hydroxylated monoclinic HfO<sub>2</sub>(-111) with 2.3×10¹⁴ cm⁻² terminal and 2.3×10¹⁴ cm⁻² bridging OH groups, reaction OH* + CF3COOH → O2CCF3* + H2O (surface group's replacement), periodic surface cell, 1.31 nm²
functional: RPBE//r²SCAN+rVV10
remark: not checked against measurements; a barrierless path may exist; a higher saddle may lie on the way; the saddle covers only a later part of the step; the saddle covers only part of the step; the saddle may be that of another motion
reverse barrier (from the adsorbed products): 0.32 eV

activated complex for oxygen diffusion into the (0001) face of Ti<sub>5</sub>Si<sub>3</sub> terminated by silicon and titanium, weakest-bound atom of a 4.2 atoms/nm² O adlayer (2 per supercell), between its preferred adsorption site and its preferred subsurface site in the top 2.15 Å, others still adsorbed
functional: rev-vdW-DF2
remark: the saddle leads to a state with another adatom moved
largest displacement of a host atom (in the cell, from all its O atoms together): 0.54 Å
strain energy of the host lattice (in the cell, from all its O atoms together): 1.00 eV

cubic Y2O3 (Ia-3), F on O's site next to Zr on Y's site, in its lowest form at each charge
functional: r²SCAN
remark: the supercell may bias an open shell's anisotropy; not checked against measurements
lowest principal value of the elastic dipole (positive if it expands the crystal) (charge +1, Fermi level at the valence band top): -5.0 eV
middle principal value of the elastic dipole (positive if it expands the crystal) (charge +1, Fermi level at the valence band top): -1.7 eV
highest principal value of the elastic dipole (positive if it expands the crystal) (charge +1, Fermi level at the valence band top): 0.0 eV

CdTe, vacancy on the Cd sublattice next to Te-site Cl, most stable configuration of each charge state
functional: r²SCAN
remark: not checked against measurements
lowest principal value of the elastic dipole (positive if it expands the crystal) (charge -1, Fermi level at the valence band top): -8.8 eV
middle principal value of the elastic dipole (positive if it expands the crystal) (charge -1, Fermi level at the valence band top): -8.8 eV
highest principal value of the elastic dipole (positive if it expands the crystal) (charge -1, Fermi level at the valence band top): -6.4 eV

4H-SiC(0001) surface with 1 ML OH (one per outermost Si atom), ordered monolayer of the silanetriol C12H12O3Si (O-H* + R-Si(OH)3 → O-Si(OH)2R* + H2O, R = biphenyl-4-yl)
functional: rev-vdW-DF2
remark: not checked against measurements; on the hexagonally stacked one of this polytype's two terraces; the silanes aren't cross-linked; a small difference, which magnifies errors; at one density or more, a packing that reacted further is lower, so the layer may not last
reaction energy per added molecule (on going from 4.07 to 4.88 per nm², negative if favourable): 4.7 eV

strontium and tungsten co-doped tetragonal-phase Hf<sub>0.5</sub>Zr<sub>0.5</sub>O<sub>2</sub> (P42/nmc), at 6.25% and 6.25% of cation sites, respectively, fully relaxed Hf<sub>14</sub>Zr<sub>14</sub>Sr<sub>2</sub>W<sub>2</sub>O<sub>64</sub> supercell, one special quasi-random structure
functional: r²SCAN+rVV10
remark: the tetragonal cell is distorted, and is tetragonal only on average
effective coordination number of W: 5.0
mean bond length of W: 1.875 Å
effective coordination number of O: 3.0
mean bond length of O: 2.110 Å

3-layer stack of BN in Ab Bc Cb stacking, stacking written from the bottom layer up, anion sites capitalized
functional: optB86b-vdW
remark: not checked against measurements; this method probably binds layers somewhat too strongly
interlayer binding energy (per interface): 24.86 meV/Å²

the gas-phase abstraction Ta(CH3)3Cl2 + NH2 → Ta(CH2)(CH3)2Cl2 + NH3
functional: transition-state theory with Eckart tunneling on PBE0-D3(BJ)//ωB97X-D3(BJ)
remark: not checked against measurements
log10 of the rate constant in cm³ molecule⁻¹ s⁻¹ (100 °C, high-pressure limit): -15.8
log10 of the rate constant in cm³ molecule⁻¹ s⁻¹ (200 °C, high-pressure limit): -15.3
log10 of the rate constant in cm³ molecule⁻¹ s⁻¹ (300 °C, high-pressure limit): -14.9
log10 of the rate constant in cm³ molecule⁻¹ s⁻¹ (400 °C, high-pressure limit): -14.6

reaction Ru(EtCp)* + H* → Ru* + EtCpH* on Ru(10-15), EtCpH: 1-ethylcyclopentadiene
functional: harmonic transition-state theory on RPBE//rev-vdW-DF2
remark: an adsorbate's ring lies on the surface, and has nearly left its metal; the saddle is only one stage's, and another may be higher; DFT didn't follow the whole path
log10 of the forward rate constant in s⁻¹ (200 °C, per site at unit coverages): -4.5
log10 of the forward rate constant in s⁻¹ (300 °C, per site at unit coverages): -1.3
log10 of the forward rate constant in s⁻¹ (400 °C, per site at unit coverages): 1.0

initially clean Si(111)-(2×2) adatom–rest-atom surface after adsorption of 7.8 I atoms per nm², removal of one surface atom as SiI4(g), 1.53 nm^2 surface supercell
functional: HSE06//r²SCAN+rVV10
remark: not checked against measurements; a rebuilt layer, which a real surface needn't reach; an upper bound
removal energy (at the easiest site found, with any ligands taken from the surface): 1.81 eV

OH-terminated amorphous InGaZnO<sub>4</sub> (6.9 OH nm⁻²), band of the symmetric C-H stretch of CH3 bonded to C (3 modes per cell) at the reacting site before the step O-H* + O-SiH2(NHtBu)* → (O)2SiH2* + tBuNH2 (earlier: SiH2(NHtBu)2 binds at O-H and loses NHtBu as tBuNH2), supercell cross-section 1.2 nm²
functional: PBEsol
remark: not checked against measurements; one small patch, and a learned potential made the glass
infrared intensity (per cell, field normal to the surface): 8.4 km/mol

amorphous MgSiO3, reaction Mg-O + NH3 → Mg-NH2 + H-O of one molecule with one Mg-O bond, at one 1.88 Å bond picked for a low product, with the attacked Mg bonded to 4 O, and the leaving O to 1 Si and 2 Mg at angles of 118° and 119° to the bond, in the product
functional: r²SCAN+rVV10
remark: a learned potential made the glass; other bonds change too; the attacked bond doesn't fully break
Bader charge of the attacked Mg: 1.70 e
Bader charge of the leaving O: -1.51 e
Bader charge of the molecule's N: -1.51 e
Bader charge of the transferred H: 0.67 e

AuAl<sub>2</sub> (Fm-3m, No. 225), Au-site Nb
functional: PBEsol on r²SCAN geometries
remark: not checked against measurements
solution energy (against bulk Nb and bulk Au): 3.94 eV

monoclinic ZrO2 (P21/c), Cl on O's site next to Sc on Zr's site, charge 0, on the O site with 3 Zr at 2.05 to 2.16 Å, atom: Cl with 1 Sc at 2.39 Å, 4 Zr at 2.43 to 3.30 Å and 8 O at 2.67 to 3.00 Å, part of the defect
functional: r²SCAN ΔSCF
remark: such values missed their lab check, which had only other elements
core-level Cl 2p binding-energy shift (relative to Cl on O's site at charge +1): -0.35 eV
initial-state part of the Cl 2p shift (relative to Cl on O's site at charge +1): -0.38 eV
final-state (screening) part of the Cl 2p shift (relative to Cl on O's site at charge +1): 0.03 eV

the gas-phase abstraction IrH(CO)4 + O → Ir(CO)4 + OH
functional: transition-state theory with Eckart tunneling on PBE0-D3(BJ)//ωB97X-D3(BJ)
remark: not checked against measurements; overstated, as the saddle lies below the reactants; strong spin-orbit coupling is left out
log10 of the rate constant in cm³ molecule⁻¹ s⁻¹ (100 °C, high-pressure limit): -10.4
log10 of the rate constant in cm³ molecule⁻¹ s⁻¹ (200 °C, high-pressure limit): -10.6
log10 of the rate constant in cm³ molecule⁻¹ s⁻¹ (300 °C, high-pressure limit): -10.8
log10 of the rate constant in cm³ molecule⁻¹ s⁻¹ (400 °C, high-pressure limit): -10.9

previously adsorbate-free noncrystalline Al<sub>2</sub>O<sub>3</sub> surface in which 9.9 oxygen atoms per nm² have been exchanged for sulfur, reaction O(surface) + 1/2 S2(g) → S(surface) + 1/2 O2(g), 1.11 nm^2 surface supercell
functional: r²SCAN+rVV10
remark: not checked against measurements; a rebuilt layer, which a real surface needn't reach; one patch of a glass that a learned potential made; the slab may be too thin
mean reaction energy (from zero up to this coverage): 2.39 eV

MgO, Mg-site Cr, charge +1, spin 3/2, about Oh symmetry, nucleus: Cr with 6 O at 2.02 Å, part of the defect and with the most spin
functional: HSE06
net spin on the atom (in its Voronoi cell): 2.847 electrons
net s spin on the atom (in its PAW sphere): 0.022 electrons
net p spin on the atom (in its PAW sphere): 0.027 electrons
net d spin on the atom (in its PAW sphere): 2.812 electrons

α-Ta, diffusion of the In<sub>Ta</sub>-V<sub>Ta</sub> complex, path: the lowest for long-range travel
functional: r²SCAN
remark: a rival form or path lies close; the same calculation in PBEsol missed its lab check
migration volume (positive if pressure raises the barrier): 0.2 Å³
slope of the migration barrier with tensile biaxial strain in the (110) plane (minimum over orientations): -55 meV/%
slope of the migration barrier with tensile biaxial strain in the (110) plane (maximum over orientations): 37 meV/%
slope of the migration barrier with tensile strain under uniaxial stress along [100] (minimum over orientations): -10 meV/%
slope of the migration barrier with tensile strain under uniaxial stress along [100] (maximum over orientations): 4 meV/%

zinc-blende SiGe (F-43m), P on Ge's site next to Sb on Si's site, an ordered alloy, charge 0, C3v symmetry, local vibrational mode: the only one, 2-fold degenerate
functional: r²SCAN
share of the mode's kinetic energy (on the defect's P): 0.47
share of the mode's kinetic energy (on a Si 2.26 Å from the defect's P, the higher in share of 2 such): 0.17
share of the mode's kinetic energy (on a Si 2.26 Å from the defect's P, the lower in share of 2 such): 0.17
share of the mode's kinetic energy (on a Si 2.27 Å from the defect's P): 0.17

the gas-phase dissociative ionization e⁻ + YCl2(NEt2) → YCl2⁺ + NEt2 + 2 e⁻
functional: r²SCAN-D4//ωB97X-D3(BJ)
remark: not checked against measurements
thermochemical threshold energy at 0 K: 10.14 eV

Si on N's site with added H near the interface of Si3N4 on the polar faces of GaN, Ga-face GaN(0001)/Si<sub>3</sub>N<sub>4</sub>, interface no. 1, 3.9 Å on the GaN side
functional: HSE06
remark: one site in one model; includes a wider rearrangement of the stack; its depth differs with its charge; not checked against measurements
binding energy (positive if bound) relative to a free H atom (Fermi level at the CBM of GaN): 1.10 eV

Ge,Ti-codoped polar orthorhombic Hf<sub>0.5</sub>Zr<sub>0.5</sub>O<sub>2</sub> (Pca2₁) with 6.25% Ge and 6.25% Ti on the cation sites, zero external stress, single Hf<sub>14</sub>Zr<sub>14</sub>Ge<sub>2</sub>Ti<sub>2</sub>O<sub>64</sub> SQS cell, concerted ferroelectric switching via tetragonal geometry
functional: HSE06 on r²SCAN+rVV10 geometries
remark: not checked against measurements
switching barrier: 19.2 meV per formula unit

amorphous In-Ga-Zn oxide (In:Ga:Zn = 1:2:1), Zn atom (bonded to 4 O; 3.95 Å from the defect) at interstitial H (charge -1; as a hydroxyl; nearest metals In at 2.6 Å, In at 2.6 Å, Ga at 2.7 Å, Ga at 2.8 Å and Ga at 3.0 Å)
functional: LAK on r²SCAN geometries
remark: such values missed their lab check; a learned potential made the glass; metals trap two of the electrons, and in HSE06 such forms are almost never as stable as charge +1; includes a lasting rearrangement of the glass
quadrupole coupling C_Q of ⁶⁷Zn: 40.5 MHz

O vacancy near the interface of HfO<sub>2</sub>/SiO<sub>2</sub> on the Si(110) substrate, 0.1 Å into the amorphous HfO2 from interface 2, the first interface of SiO2 with HfO2, at a site bonded to 2 Hf + 1 Si
functional: r²SCAN
remark: one site in one model; shallow levels aren't counted; a nearby site is lower; a lower state of another sort isn't counted; a lower structure may be missing
stable charge with the Fermi level at the VBM of Si: 2 e
stable charge with the Fermi level at the CBM of Si: 0.00 e

In<sub>2</sub>O<sub>3</sub> (amorphous), metal atom (of those within 4 Å) whose 1s level changes most at an O vacancy (charge +2)
functional: r²SCAN
remark: such values missed their lab check, which had only other elements; a learned potential made the glass; some sites aren't minima in HSE06; some sites include a lasting rearrangement of the glass
size of the quadrupole coupling C_Q of ¹¹⁵In (mean over 29 sites where that is In): 258 MHz
size of the quadrupole coupling C_Q of ¹¹⁵In (lowest of 29 sites where that is In): 108 MHz
size of the quadrupole coupling C_Q of ¹¹⁵In (highest of 29 sites where that is In): 382 MHz
scatter (1σ) of the size of the quadrupole coupling C_Q of ¹¹⁵In (over 29 sites where that is In): 74 MHz
size of the quadrupole coupling C_Q of ¹¹⁵In (mean over the 6 sites where it's bonded to 4 O): 274 MHz
size of the quadrupole coupling C_Q of ¹¹⁵In (mean over the 21 sites where it's bonded to 5 O): 264 MHz

formation of 2 NH<sub>2</sub>* from N<sub>2</sub>H<sub>4</sub>* on Mo(321) at a precoverage of 1.2 C<sub>6</sub>H<sub>6</sub> nm⁻², cell cross-section 1.67 nm^2
functional: optB88-vdW//rev-vdW-DF2
remark: the same calculation in rev-vdW-DF2 missed its lab check on clean surfaces' barriers; any barrier to entering the layer is left out; no saddle was found on the path
energy of the proposed path's top relative to the gas-phase reactant: -1.69 eV

H-terminated Ge(100)-(2×1) (one H per dimer atom), etch step (*Ge)2(*GeH)GeBr + H2O(g) → (*Ge)2GeBr(OH) + *GeH2 (H2O breaking the Ge-Ge dimer bond), supercell cross-section 1.28 nm²
functional: RPBE//r²SCAN+rVV10
remark: r2SCAN+rVV10 missed its lab check on barriers
activation barrier (from the adsorbed state): 1.51 eV
transition-state energy (relative to the separated reactants): 1.55 eV
reverse barrier: 0.92 eV
overall barrier (largest rise from any state to a later one): 1.55 eV

one Cl atom on free-standing monolayer h-BN with a Stone–Wales defect, at the permeation transition state, relaxed defect with two inequivalent sides, one labeled upper
functional: HSE06-D3(BJ) on r²SCAN+rVV10 geometries
remark: bonds of the sheet break open; new bonds form within the sheet; the guest pulls one of the sheet's atoms from its place; the atom heals the defect
net spin moment: 1 μB
calculated gap between the filled and empty levels at Γ (in a periodic sheet of 72 atoms): 3.34 eV

TaAs (I41md), free-standing 1.17 nm thick (001) film, 8 atomic layers, unlike faces with the top one Ta-terminated, with 8.4 F atoms/nm² adsorbed in an ordered layer on the top face, 300 K, current along the more conductive in-plane <100> axis
functional: PBEsol + non-self-consistent spin-orbit coupling on rescaled r²SCAN geometries
remark: not checked against measurements
ballistic conductance per width: 6.02 G₀/nm
ballistic conductance per cross-sectional area: 0.401 ×10¹⁵ S/m²
ratio to the bulk's ballistic conductance per area: 12.1
ratio to the bulk's conductivity (at the same constant relaxation time): 11.0

transition state 1 of the Si(OH)<sub>3</sub>-NHSi(NH<sub>2</sub>)<sub>3</sub> + OH⁻ reaction in water (Si-N cleavage, silicon nitride cluster model), 3 further explicit waters, etchant at 1 mol/L, associative path; at this point: Si-O forms
functional: B3LYP-D4/C-PCM
Si-N distance (bond to the leaving group): 1.724 Å
magnitude of the imaginary frequency: 199 cm-1
Si-O distance (forming bond): 2.318 Å
angle between the forming bond and the bond to the leaving group: 80 degrees

cleavage of hydrogen from surface-bound C<sub>2</sub>H<sub>5</sub>, with C<sub>2</sub>H<sub>4</sub> and H both staying adsorbed, on Ni<sub>2</sub>Al<sub>3</sub>(10-11) terminated by aluminum
functional: RPBE//rev-vdW-DF2
activation barrier from the adsorbed reactant: 1.29 eV

Ga<sub>3</sub>AlP<sub>4</sub> (P-43m, No. 215), Al-site Pd, ordered phase of the alloy
functional: r²SCAN with HSE06 band edges
remark: less sure for a partly filled d or f shell; a charge may not be stable
transition level above valence band (+2/+1): 0.02 eV
transition level below conduction band (+2/+1): 2.27 eV
transition level above valence band (-2/-3): 2.11 eV
transition level below conduction band (-2/-3): 0.18 eV